Relaxed structures from a DFT study of the etch step *Ti + *OH + HCl(g) → *Ti-Cl + H2O(g) (HCl turning OH into H2O; once the site has reacted with 1 HCl) on bare anatase TiO2(001)

They can include metastable forms and reference structures, such as a clean host or a free molecule. Learned potentials proposed many of the starting structures, and made any amorphous part.

A slab (ClHO72Ti36), relaxed in r2SCAN+rVV10 with the first 54 atoms held:
110
Lattice="11.3252 0 0 0 11.3252 0 0 0 25" pbc="T T F"
O 3.769 2.027 6
O 7.544 2.027 6
O 11.319 2.027 6
O 3.769 5.802 6
O 7.544 5.802 6
O 11.319 5.802 6
O 3.769 9.577 6
O 7.544 9.577 6
O 11.319 9.577 6
Ti 3.769 3.681 6.552
Ti 7.544 3.681 6.552
Ti 11.319 3.681 6.552
Ti 3.769 7.456 6.552
Ti 7.544 7.456 6.552
Ti 11.319 7.456 6.552
Ti 3.769 11.231 6.552
Ti 7.544 11.231 6.552
Ti 11.319 11.231 6.552
O 1.882 0.134 6.915
O 5.657 0.134 6.915
O 9.432 0.134 6.915
O 1.882 3.909 6.915
O 5.657 3.909 6.915
O 9.432 3.909 6.915
O 1.882 7.684 6.915
O 5.657 7.684 6.915
O 9.432 7.684 6.915
O 3.769 3.637 8.476
O 7.544 3.637 8.476
O 11.319 3.637 8.476
O 3.769 7.412 8.476
O 7.544 7.412 8.476
O 11.319 7.412 8.476
O 3.769 11.187 8.476
O 7.544 11.187 8.476
O 11.319 11.187 8.476
Ti 1.881 3.761 8.87
Ti 5.657 3.761 8.87
Ti 9.432 3.761 8.87
Ti 1.881 7.536 8.87
Ti 5.657 7.536 8.87
Ti 9.432 7.536 8.87
Ti 1.881 11.311 8.87
Ti 5.657 11.311 8.87
Ti 9.432 11.311 8.87
O 1.881 1.839 9.29
O 5.657 1.839 9.29
O 9.432 1.839 9.29
O 1.881 5.614 9.29
O 5.657 5.614 9.29
O 9.432 5.614 9.29
O 1.881 9.389 9.29
O 5.657 9.389 9.29
O 9.432 9.389 9.29
O 1.905 3.73 10.851
O 5.66 3.722 10.859
O 9.414 3.729 10.851
O 1.921 7.503 10.852
O 5.66 7.513 10.861
O 9.398 7.503 10.852
O 1.811 11.277 10.872
O 5.659 11.273 10.861
O 9.508 11.277 10.871
Ti 1.922 5.634 11.242
Ti 9.397 5.635 11.243
Ti 1.844 1.861 11.289
Ti 5.659 1.873 11.29
Ti 9.474 1.863 11.289
Ti 5.66 5.653 11.266
Ti 1.843 9.414 11.281
Ti 5.66 9.429 11.299
Ti 9.476 9.416 11.281
O 11.322 5.571 11.597
O 3.763 1.735 11.68
O 7.556 1.735 11.68
O 11.322 1.902 11.702
O 3.788 5.524 11.655
O 7.531 5.524 11.656
O 11.322 9.213 11.677
O 3.749 9.337 11.695
O 7.57 9.337 11.695
O 1.867 2.035 13.242
O 5.659 1.999 13.246
O 9.451 2.036 13.242
O 1.89 5.75 13.186
O 9.428 5.749 13.186
O 5.659 5.804 13.229
O 5.659 9.536 13.249
O 1.813 9.527 13.268
O 9.506 9.528 13.268
Ti 11.322 5.67 13.476
Ti 3.758 1.776 13.589
Ti 7.56 1.776 13.59
Ti 3.78 5.566 13.59
Ti 7.538 5.565 13.59
Ti 3.751 9.34 13.603
Ti 7.567 9.34 13.603
Ti 11.322 2.323 13.728
Ti 11.322 9.07 13.712
O 3.743 0.109 14.118
O 7.575 0.109 14.118
O 3.778 3.917 14.133
O 7.541 3.916 14.133
O 3.744 7.675 14.131
O 7.574 7.675 14.131
O 11.322 7.397 14.173
O 11.322 4.045 14.257
O 11.322 1.445 15.246
H 11.323 0.509 15.536
Cl 11.323 9.873 15.857

A slab (Cl2H2O72Ti36), relaxed in r2SCAN+rVV10 with the first 54 atoms held:
112
Lattice="11.3252 0 0 0 11.3252 0 0 0 25" pbc="T T F"
O 3.769 2.027 6
O 7.544 2.027 6
O 11.319 2.027 6
O 3.769 5.802 6
O 7.544 5.802 6
O 11.319 5.802 6
O 3.769 9.577 6
O 7.544 9.577 6
O 11.319 9.577 6
Ti 3.769 3.681 6.552
Ti 7.544 3.681 6.552
Ti 11.319 3.681 6.552
Ti 3.769 7.456 6.552
Ti 7.544 7.456 6.552
Ti 11.319 7.456 6.552
Ti 3.769 11.231 6.552
Ti 7.544 11.231 6.552
Ti 11.319 11.231 6.552
O 1.882 0.134 6.915
O 5.657 0.134 6.915
O 9.432 0.134 6.915
O 1.882 3.909 6.915
O 5.657 3.909 6.915
O 9.432 3.909 6.915
O 1.882 7.684 6.915
O 5.657 7.684 6.915
O 9.432 7.684 6.915
O 3.769 3.637 8.476
O 7.544 3.637 8.476
O 11.319 3.637 8.476
O 3.769 7.412 8.476
O 7.544 7.412 8.476
O 11.319 7.412 8.476
O 3.769 11.187 8.476
O 7.544 11.187 8.476
O 11.319 11.187 8.476
Ti 1.881 3.761 8.87
Ti 5.657 3.761 8.87
Ti 9.432 3.761 8.87
Ti 1.881 7.536 8.87
Ti 5.657 7.536 8.87
Ti 9.432 7.536 8.87
Ti 1.881 11.311 8.87
Ti 5.657 11.311 8.87
Ti 9.432 11.311 8.87
O 1.881 1.839 9.29
O 5.657 1.839 9.29
O 9.432 1.839 9.29
O 1.881 5.614 9.29
O 5.657 5.614 9.29
O 9.432 5.614 9.29
O 1.881 9.389 9.29
O 5.657 9.389 9.29
O 9.432 9.389 9.29
O 1.935 3.737 10.84
O 9.373 3.729 10.848
O 5.661 3.722 10.858
O 1.901 7.499 10.853
O 5.659 7.507 10.86
O 9.406 7.501 10.855
O 1.819 11.284 10.882
O 5.655 11.275 10.859
O 9.497 11.284 10.866
Ti 1.866 1.877 11.269
Ti 5.657 1.872 11.278
Ti 9.446 1.861 11.263
Ti 1.912 5.639 11.254
Ti 9.403 5.638 11.252
Ti 5.659 5.653 11.267
Ti 1.83 9.408 11.294
Ti 5.656 9.428 11.29
Ti 9.477 9.413 11.29
O 11.312 2.004 11.649
O 11.32 5.553 11.619
O 7.55 1.742 11.68
O 3.766 1.753 11.664
O 3.784 5.532 11.662
O 7.533 5.53 11.659
O 3.756 9.311 11.685
O 7.553 9.323 11.688
O 11.314 9.255 11.677
O 5.653 1.968 13.242
O 1.879 2.068 13.227
O 1.889 5.715 13.206
O 5.664 5.748 13.231
O 9.425 5.716 13.202
O 9.455 1.912 13.251
O 1.856 9.411 13.27
O 5.65 9.529 13.253
O 9.459 9.505 13.26
Ti 11.321 5.616 13.504
Ti 7.538 1.745 13.598
Ti 3.758 1.787 13.583
Ti 11.297 2.078 13.612
Ti 3.782 5.536 13.593
Ti 7.541 5.522 13.588
Ti 3.758 9.268 13.592
Ti 7.549 9.299 13.599
O 0.249 0.096 13.719
Ti 11.288 9.203 13.747
H 1.213 0.03 13.804
O 3.671 0.116 14.103
O 7.543 0.089 14.136
O 3.787 3.88 14.149
O 7.554 3.859 14.123
O 11.311 3.882 14.104
O 11.303 7.454 14.06
O 3.786 7.602 14.127
O 7.549 7.631 14.119
H 11.086 0.246 16.094
Cl 11.149 9.716 16.071
Cl 11.06 1.636 16.161

A slab (Cl2H2O72Ti36), relaxed in r2SCAN+rVV10 with the first 54 atoms held:
112
Lattice="11.3252 0 0 0 11.3252 0 0 0 25" pbc="T T F"
O 3.769 2.027 6
O 7.544 2.027 6
O 11.319 2.027 6
O 3.769 5.802 6
O 7.544 5.802 6
O 11.319 5.802 6
O 3.769 9.577 6
O 7.544 9.577 6
O 11.319 9.577 6
Ti 3.769 3.681 6.552
Ti 7.544 3.681 6.552
Ti 11.319 3.681 6.552
Ti 3.769 7.456 6.552
Ti 7.544 7.456 6.552
Ti 11.319 7.456 6.552
Ti 3.769 11.231 6.552
Ti 7.544 11.231 6.552
Ti 11.319 11.231 6.552
O 1.882 0.134 6.915
O 5.657 0.134 6.915
O 9.432 0.134 6.915
O 1.882 3.909 6.915
O 5.657 3.909 6.915
O 9.432 3.909 6.915
O 1.882 7.684 6.915
O 5.657 7.684 6.915
O 9.432 7.684 6.915
O 3.769 3.637 8.476
O 7.544 3.637 8.476
O 11.319 3.637 8.476
O 3.769 7.412 8.476
O 7.544 7.412 8.476
O 11.319 7.412 8.476
O 3.769 11.187 8.476
O 7.544 11.187 8.476
O 11.319 11.187 8.476
Ti 1.881 3.761 8.87
Ti 5.657 3.761 8.87
Ti 9.432 3.761 8.87
Ti 1.881 7.536 8.87
Ti 5.657 7.536 8.87
Ti 9.432 7.536 8.87
Ti 1.881 11.311 8.87
Ti 5.657 11.311 8.87
Ti 9.432 11.311 8.87
O 1.881 1.839 9.29
O 5.657 1.839 9.29
O 9.432 1.839 9.29
O 1.881 5.614 9.29
O 5.657 5.614 9.29
O 9.432 5.614 9.29
O 1.881 9.389 9.29
O 5.657 9.389 9.29
O 9.432 9.389 9.29
O 9.424 3.75 10.793
O 1.901 3.723 10.859
O 5.649 3.721 10.858
O 1.901 7.515 10.857
O 5.659 7.515 10.86
O 9.412 7.504 10.858
O 1.827 11.258 10.872
O 5.686 11.259 10.874
O 9.459 11.268 10.885
Ti 1.913 5.632 11.243
Ti 9.418 5.625 11.231
Ti 1.854 1.855 11.294
Ti 5.712 1.855 11.315
Ti 9.418 1.884 11.271
Ti 5.645 5.629 11.25
Ti 1.857 9.417 11.296
Ti 5.699 9.419 11.304
Ti 9.414 9.423 11.283
O 0.002 5.524 11.615
O 3.774 5.532 11.642
O 7.537 5.501 11.632
O 3.761 1.706 11.682
O 7.562 1.773 11.681
O 11.317 1.825 11.671
O 11.302 9.234 11.72
O 3.763 9.349 11.742
O 7.564 9.299 11.729
O 9.461 2.533 13.071
O 5.651 2.064 13.239
O 9.439 5.698 13.179
O 1.89 5.79 13.183
O 5.648 5.791 13.191
O 1.856 2.03 13.256
O 1.796 9.545 13.328
O 5.726 9.511 13.319
O 9.439 9.499 13.319
Ti 0.002 5.637 13.506
Ti 3.775 1.779 13.573
Ti 11.284 2.341 13.608
Ti 3.771 5.581 13.586
Ti 7.535 5.629 13.55
Ti 3.772 9.366 13.635
Ti 7.591 2.324 13.694
Ti 7.558 9.106 13.739
Ti 11.302 9.087 13.658
O 3.773 0.102 14.11
O 3.758 3.937 14.119
O 7.571 7.434 14.144
O 11.313 7.426 14.128
O 3.757 7.698 14.158
O 0.077 4.046 14.321
O 7.491 4.107 14.413
O 10.836 1.054 14.759
O 7.985 1.151 14.778
H 9.867 0.97 14.943
Cl 7.786 9.799 15.973
H 9.538 9.766 16.012
Cl 10.964 9.712 16.069

A slab (Cl2O71Ti36), relaxed in r2SCAN+rVV10 with the first 54 atoms held:
109
Lattice="11.3252 0 0 0 11.3252 0 0 0 25" pbc="T T F"
O 3.769 2.027 6
O 7.544 2.027 6
O 11.319 2.027 6
O 3.769 5.802 6
O 7.544 5.802 6
O 11.319 5.802 6
O 3.769 9.577 6
O 7.544 9.577 6
O 11.319 9.577 6
Ti 3.769 3.681 6.552
Ti 7.544 3.681 6.552
Ti 11.319 3.681 6.552
Ti 3.769 7.456 6.552
Ti 7.544 7.456 6.552
Ti 11.319 7.456 6.552
Ti 3.769 11.231 6.552
Ti 7.544 11.231 6.552
Ti 11.319 11.231 6.552
O 1.882 0.134 6.915
O 5.657 0.134 6.915
O 9.432 0.134 6.915
O 1.882 3.909 6.915
O 5.657 3.909 6.915
O 9.432 3.909 6.915
O 1.882 7.684 6.915
O 5.657 7.684 6.915
O 9.432 7.684 6.915
O 3.769 3.637 8.476
O 7.544 3.637 8.476
O 11.319 3.637 8.476
O 3.769 7.412 8.476
O 7.544 7.412 8.476
O 11.319 7.412 8.476
O 3.769 11.187 8.476
O 7.544 11.187 8.476
O 11.319 11.187 8.476
Ti 1.882 3.761 8.87
Ti 5.657 3.761 8.87
Ti 9.432 3.761 8.87
Ti 1.882 7.536 8.87
Ti 5.657 7.536 8.87
Ti 9.432 7.536 8.87
Ti 1.882 11.311 8.87
Ti 5.657 11.311 8.87
Ti 9.432 11.311 8.87
O 1.882 1.839 9.29
O 5.657 1.839 9.29
O 9.432 1.839 9.29
O 1.882 5.614 9.29
O 5.657 5.614 9.29
O 9.432 5.614 9.29
O 1.882 9.389 9.29
O 5.657 9.389 9.29
O 9.432 9.389 9.29
O 1.861 3.735 10.837
O 5.708 3.726 10.842
O 9.405 3.732 10.854
O 1.946 7.5 10.861
O 5.635 7.506 10.868
O 9.397 7.508 10.855
O 1.807 11.284 10.88
O 5.655 11.278 10.866
O 9.517 11.272 10.873
Ti 1.921 5.628 11.245
Ti 9.396 5.64 11.248
Ti 1.899 1.856 11.262
Ti 5.654 1.872 11.273
Ti 9.422 1.858 11.262
Ti 5.663 5.646 11.264
Ti 1.963 9.409 11.302
Ti 5.59 9.428 11.317
Ti 9.42 9.41 11.295
O 3.763 1.832 11.625
O 3.782 5.465 11.643
O 11.316 5.617 11.628
O 7.566 1.721 11.659
O 11.308 1.955 11.671
O 7.544 5.545 11.659
O 0.007 9.216 11.699
O 7.546 9.335 11.709
O 3.761 9.391 11.679
O 1.843 2.04 13.217
O 9.451 1.952 13.247
O 5.688 2.052 13.198
O 1.87 5.646 13.198
O 5.668 5.691 13.217
O 9.438 5.723 13.208
O 1.882 9.426 13.295
O 5.625 9.442 13.285
O 9.47 9.479 13.271
Ti 11.321 5.664 13.5
Ti 7.54 1.749 13.586
Ti 3.778 1.893 13.594
Ti 11.32 2.206 13.551
Ti 3.782 5.499 13.578
Ti 7.541 5.528 13.6
Ti 0.018 9.138 13.563
Ti 7.52 9.285 13.615
Ti 3.771 9.177 13.893
O 3.75 7.431 14.003
O 7.533 0.086 14.104
O 3.76 0.283 14.06
O 7.581 3.875 14.142
O 11.284 3.893 14.148
O 0.004 7.461 14.142
O 7.561 7.611 14.13
O 3.768 3.88 14.251
Cl 0.033 0.081 14.808
Cl 3.783 9.484 16.117

A slab (Cl2O71Ti36), relaxed in r2SCAN+rVV10 with the first 54 atoms held:
109
Lattice="11.3252 0 0 0 11.3252 0 0 0 25" pbc="T T F"
O 3.769 2.027 6
O 7.544 2.027 6
O 11.319 2.027 6
O 3.769 5.802 6
O 7.544 5.802 6
O 11.319 5.802 6
O 3.769 9.577 6
O 7.544 9.577 6
O 11.319 9.577 6
Ti 3.769 3.681 6.552
Ti 7.544 3.681 6.552
Ti 11.319 3.681 6.552
Ti 3.769 7.456 6.552
Ti 7.544 7.456 6.552
Ti 11.319 7.456 6.552
Ti 3.769 11.231 6.552
Ti 7.544 11.231 6.552
Ti 11.319 11.231 6.552
O 1.882 0.134 6.915
O 5.657 0.134 6.915
O 9.432 0.134 6.915
O 1.882 3.909 6.915
O 5.657 3.909 6.915
O 9.432 3.909 6.915
O 1.882 7.684 6.915
O 5.657 7.684 6.915
O 9.432 7.684 6.915
O 3.769 3.637 8.476
O 7.544 3.637 8.476
O 11.319 3.637 8.476
O 3.769 7.412 8.476
O 7.544 7.412 8.476
O 11.319 7.412 8.476
O 3.769 11.187 8.476
O 7.544 11.187 8.476
O 11.319 11.187 8.476
Ti 1.881 3.761 8.87
Ti 5.657 3.761 8.87
Ti 9.432 3.761 8.87
Ti 1.881 7.536 8.87
Ti 5.657 7.536 8.87
Ti 9.432 7.536 8.87
Ti 1.881 11.311 8.87
Ti 5.657 11.311 8.87
Ti 9.432 11.311 8.87
O 1.881 1.839 9.29
O 5.657 1.839 9.29
O 9.432 1.839 9.29
O 1.881 5.614 9.29
O 5.657 5.614 9.29
O 9.432 5.614 9.29
O 1.881 9.389 9.29
O 5.657 9.389 9.29
O 9.432 9.389 9.29
O 5.608 7.511 10.843
O 9.442 7.504 10.835
O 1.907 3.723 10.857
O 5.665 3.724 10.869
O 9.4 3.734 10.863
O 1.923 7.502 10.854
O 1.8 11.289 10.872
O 5.678 11.277 10.864
O 9.489 11.279 10.878
Ti 1.922 5.636 11.25
Ti 9.386 5.631 11.248
Ti 1.897 1.867 11.294
Ti 5.726 1.874 11.316
Ti 9.351 1.858 11.302
Ti 5.66 5.648 11.268
Ti 1.89 9.417 11.261
Ti 5.652 9.419 11.271
Ti 9.427 9.401 11.258
O 0.008 5.582 11.626
O 7.535 5.619 11.621
O 7.555 9.272 11.647
O 3.77 1.748 11.709
O 7.553 1.795 11.679
O 11.306 1.976 11.708
O 3.768 5.506 11.654
O 0.003 9.222 11.658
O 3.752 9.35 11.664
O 1.882 5.728 13.217
O 5.629 5.838 13.201
O 9.459 5.819 13.182
O 9.477 9.43 13.223
O 1.846 9.503 13.233
O 5.648 9.456 13.213
O 1.855 1.934 13.279
O 5.691 1.896 13.286
O 9.427 1.884 13.301
Ti 11.316 5.673 13.489
Ti 3.796 1.726 13.614
Ti 11.292 2.182 13.562
Ti 3.783 5.53 13.586
Ti 7.534 5.68 13.593
Ti 0 9.149 13.556
Ti 3.765 9.313 13.6
Ti 7.544 9.285 13.579
Ti 7.541 1.625 13.898
O 7.568 11.203 14.016
O 3.76 0.053 14.132
O 3.786 3.868 14.102
O 11.291 3.893 14.102
O 7.562 4.073 14.066
O 0.033 7.492 14.148
O 3.728 7.659 14.141
O 7.558 7.663 14.25
Cl 11.315 0.004 14.844
Cl 7.475 1.944 16.117

A slab (Cl2O71Ti36), relaxed in r2SCAN+rVV10 with the first 54 atoms held:
109
Lattice="11.3252 0 0 0 11.3252 0 0 0 25" pbc="T T F"
O 3.769 2.027 6
O 7.544 2.027 6
O 11.319 2.027 6
O 3.769 5.802 6
O 7.544 5.802 6
O 11.319 5.802 6
O 3.769 9.577 6
O 7.544 9.577 6
O 11.319 9.577 6
Ti 3.769 3.681 6.552
Ti 7.544 3.681 6.552
Ti 11.319 3.681 6.552
Ti 3.769 7.456 6.552
Ti 7.544 7.456 6.552
Ti 11.319 7.456 6.552
Ti 3.769 11.231 6.552
Ti 7.544 11.231 6.552
Ti 11.319 11.231 6.552
O 1.882 0.134 6.915
O 5.657 0.134 6.915
O 9.432 0.134 6.915
O 1.882 3.909 6.915
O 5.657 3.909 6.915
O 9.432 3.909 6.915
O 1.882 7.684 6.915
O 5.657 7.684 6.915
O 9.432 7.684 6.915
O 3.769 3.637 8.476
O 7.544 3.637 8.476
O 11.319 3.637 8.476
O 3.769 7.412 8.476
O 7.544 7.412 8.476
O 11.319 7.412 8.476
O 3.769 11.187 8.476
O 7.544 11.187 8.476
O 11.319 11.187 8.476
Ti 1.881 3.761 8.87
Ti 5.657 3.761 8.87
Ti 9.432 3.761 8.87
Ti 1.881 7.536 8.87
Ti 5.657 7.536 8.87
Ti 9.432 7.536 8.87
Ti 1.881 11.311 8.87
Ti 5.657 11.311 8.87
Ti 9.432 11.311 8.87
O 1.881 1.839 9.29
O 5.657 1.839 9.29
O 9.432 1.839 9.29
O 1.881 5.614 9.29
O 5.657 5.614 9.29
O 9.432 5.614 9.29
O 1.881 9.389 9.29
O 5.657 9.389 9.29
O 9.432 9.389 9.29
O 1.901 3.728 10.853
O 5.657 3.719 10.859
O 9.413 3.727 10.854
O 1.929 7.505 10.851
O 5.657 7.511 10.862
O 9.384 7.505 10.851
O 1.813 11.281 10.871
O 5.657 11.278 10.865
O 9.5 11.281 10.87
Ti 1.93 5.635 11.234
Ti 9.383 5.637 11.234
Ti 1.84 1.857 11.285
Ti 5.657 1.874 11.296
Ti 9.474 1.858 11.285
Ti 5.657 5.654 11.263
Ti 1.832 9.412 11.286
Ti 5.657 9.43 11.303
Ti 9.482 9.415 11.285
O 11.319 5.607 11.563
O 3.754 1.749 11.692
O 7.562 1.749 11.693
O 11.32 1.918 11.691
O 3.789 5.521 11.652
O 7.524 5.521 11.652
O 11.319 9.23 11.663
O 3.748 9.337 11.697
O 7.565 9.337 11.697
O 1.89 5.733 13.174
O 9.423 5.734 13.174
O 5.657 5.781 13.231
O 1.838 1.979 13.266
O 5.657 1.986 13.252
O 9.478 1.976 13.269
O 1.811 9.519 13.267
O 5.657 9.52 13.253
O 9.502 9.519 13.267
Ti 11.319 5.692 13.427
Ti 3.754 1.763 13.6
Ti 7.56 1.763 13.601
Ti 3.777 5.553 13.589
Ti 7.537 5.552 13.589
Ti 3.745 9.323 13.602
Ti 7.567 9.322 13.602
Ti 11.32 2.323 13.727
Ti 11.318 9.079 13.753
O 3.749 0.098 14.116
O 7.563 0.098 14.117
O 3.763 3.9 14.129
O 7.55 3.898 14.129
O 11.319 7.378 14.138
O 3.739 7.652 14.12
O 7.573 7.651 14.12
O 11.318 4.025 14.16
Cl 0.008 1.534 15.785
Cl 11.313 9.754 15.865

A slab (Cl2O71Ti36), relaxed in r2SCAN+rVV10 with the first 54 atoms held:
109
Lattice="11.3252 0 0 0 11.3252 0 0 0 25" pbc="T T F"
O 3.769 2.027 6
O 7.544 2.027 6
O 11.319 2.027 6
O 3.769 5.802 6
O 7.544 5.802 6
O 11.319 5.802 6
O 3.769 9.577 6
O 7.544 9.577 6
O 11.319 9.577 6
Ti 3.769 3.681 6.552
Ti 7.544 3.681 6.552
Ti 11.319 3.681 6.552
Ti 3.769 7.456 6.552
Ti 7.544 7.456 6.552
Ti 11.319 7.456 6.552
Ti 3.769 11.231 6.552
Ti 7.544 11.231 6.552
Ti 11.319 11.231 6.552
O 1.882 0.134 6.915
O 5.657 0.134 6.915
O 9.432 0.134 6.915
O 1.882 3.909 6.915
O 5.657 3.909 6.915
O 9.432 3.909 6.915
O 1.882 7.684 6.915
O 5.657 7.684 6.915
O 9.432 7.684 6.915
O 3.769 3.637 8.476
O 7.544 3.637 8.476
O 11.319 3.637 8.476
O 3.769 7.412 8.476
O 7.544 7.412 8.476
O 11.319 7.412 8.476
O 3.769 11.187 8.476
O 7.544 11.187 8.476
O 11.319 11.187 8.476
Ti 1.881 3.761 8.87
Ti 5.657 3.761 8.87
Ti 9.432 3.761 8.87
Ti 1.881 7.536 8.87
Ti 5.657 7.536 8.87
Ti 9.432 7.536 8.87
Ti 1.881 11.311 8.87
Ti 5.657 11.311 8.87
Ti 9.432 11.311 8.87
O 1.881 1.839 9.29
O 5.657 1.839 9.29
O 9.432 1.839 9.29
O 1.881 5.614 9.29
O 5.657 5.614 9.29
O 9.432 5.614 9.29
O 1.881 9.389 9.29
O 5.657 9.389 9.29
O 9.432 9.389 9.29
O 5.638 3.728 10.85
O 9.425 3.736 10.845
O 1.907 3.731 10.857
O 1.916 7.513 10.853
O 5.657 7.51 10.857
O 9.398 7.503 10.851
O 1.799 11.273 10.874
O 5.685 11.271 10.871
O 9.481 11.276 10.887
Ti 1.92 5.635 11.245
Ti 5.642 5.633 11.25
Ti 9.403 5.619 11.234
Ti 9.36 1.849 11.294
Ti 1.895 1.857 11.281
Ti 5.712 1.862 11.304
Ti 1.896 9.411 11.289
Ti 5.71 9.42 11.295
Ti 9.37 9.404 11.281
O 7.534 5.531 11.625
O 0.004 5.603 11.623
O 3.757 1.713 11.674
O 7.55 1.812 11.661
O 11.322 1.944 11.691
O 3.767 5.541 11.653
O 11.304 9.234 11.699
O 7.555 9.326 11.696
O 3.776 9.35 11.707
O 5.633 2.088 13.216
O 9.452 2.088 13.239
O 9.446 5.708 13.178
O 1.877 5.77 13.205
O 5.644 5.755 13.193
O 1.87 1.973 13.261
O 9.414 9.426 13.283
O 1.846 9.483 13.264
O 5.713 9.454 13.276
Ti 11.323 5.684 13.497
Ti 3.789 1.754 13.587
Ti 11.303 2.224 13.551
Ti 3.772 5.567 13.598
Ti 7.53 5.65 13.558
Ti 11.303 9.161 13.568
Ti 3.796 9.325 13.618
Ti 7.529 2.326 13.832
Ti 7.549 9.079 13.802
O 3.793 0.074 14.09
O 0.027 3.928 14.133
O 3.741 3.923 14.133
O 11.308 7.492 14.148
O 3.765 7.656 14.146
O 7.566 7.392 14.217
O 7.541 4.136 14.428
Cl 11.264 0.071 14.79
O 7.532 1.374 15.132
Cl 7.572 9.906 15.835
